Relaxed structures from a DFT study of a free-standing 1.86 nm thick (100) film of ScAl (Pm-3m); 11 atomic layers, both faces Al-terminated

They can include metastable forms, forms that only their symmetry keeps from distorting, and reference structures, such as a clean host or a free molecule. Many lattices were held, and may come from another functional.

A film (6 Al and 5 Sc atoms), relaxed in PBEsol:
11
Lattice="3.3735 0 0 0 3.3735 0 0 0 31.9" pbc="T T F"
Al 0 0 7.732
Sc 1.687 1.687 9.244
Al 0 0 10.93
Sc 1.687 1.687 12.617
Al 0 0 14.286
Sc 1.687 1.687 15.95
Al 0 0 17.614
Sc 1.687 1.687 19.283
Al 0 0 20.97
Sc 1.687 1.687 22.656
Al 0 0 24.168

A film (6 Al and 5 Sc atoms), relaxed in r2SCAN:
11
Lattice="3.3735 0 0 0 3.3735 0 0 0 31.9" pbc="T T F"
Al 0 0 7.611
Sc 1.687 1.687 9.142
Al 0 0 10.851
Sc 1.687 1.687 12.565
Al 0 0 14.262
Sc 1.687 1.687 15.95
Al 0 0 17.638
Sc 1.687 1.687 19.335
Al 0 0 21.049
Sc 1.687 1.687 22.758
Al 0 0 24.289
